At the r2SCAN level, Rb2AgYF6 (Fm-3m, #225) shows an optical transition energy (median) of 14.18 eV.